First-principles data

1. (2×2)-O_fcc/Ir(111) at θ_O = 0.25, Br atom (in Br3Ti; bonded to Ti) of reacted TiBr4 (split into Br3Ti (on Ir and O) and Br (on Ir)), coverage 0.98 × 10¹⁴ cm⁻²: r²SCAN ΔSCF on r²SCAN+rVV10 geometries (remark: not checked against measurements; other products may be lower) core-level Br 3d5/2 binding-energy shift (relative to Br bonded to Ti in gaseous TiBr4, after adding the adsorbate-free surface's work function) -2.41 eV, initial-state part of the Br 3d5/2 shift (relative to Br bonded to Ti in gaseous TiBr4, after adding the adsorbate-free surface's work function) -0.68 eV, final-state (screening) part of the Br 3d5/2 shift (relative to Br bonded to Ti in gaseous TiBr4, after adding the adsorbate-free surface's work function) -1.73 eV
2. unfunctionalized (10-10) face of ZnO in the wurtzite structure, Br atom (bonded to 2 Zn of the surface) of reacted HBr (split into Br (on Zn) and H (on O)), coverage 0.75 × 10¹⁴ cm⁻²: r²SCAN ΔSCF on r²SCAN+rVV10 geometries (remark: not checked against measurements; other products may be lower) core-level Br 3d5/2 binding-energy shift (relative to Br bonded to H in gaseous HBr) -3.21 eV, initial-state part of the Br 3d5/2 shift (relative to Br bonded to H in gaseous HBr) -0.74 eV, final-state (screening) part of the Br 3d5/2 shift (relative to Br bonded to H in gaseous HBr) -2.47 eV
3. bare monoclinic ZrO2(-111), Br atom (in Br3Si; bonded to Si, and to Zr of the surface) of reacted SiBr4 (split into Br3Si (on O and Zr) and Br (on Zr)), coverage 0.75 per nm²: PBEsol ΔSCF on r²SCAN+rVV10 geometries (remark: not checked against measurements; other products may be lower) core-level Br 3d5/2 binding-energy shift (relative to Br bonded to Si in gaseous SiBr4) -0.78 eV
4. hydroxylated monoclinic HfO2(-111) surface (2.3 terminal OH/nm², 2.3 bridging OH/nm²), Br atom (bonded to Hf of the surface; accepting an H bond from O) of reacted SiBr4 (split into Br3Si (on Hf and O) and Br (on Hf)), coverage 0.76 × 10¹⁴ cm⁻²: PBEsol ΔSCF on r²SCAN+rVV10 geometries (remark: not checked against measurements; other products may be lower) core-level Br 3d5/2 binding-energy shift (relative to Br bonded to Si in gaseous SiBr4) -3.45 eV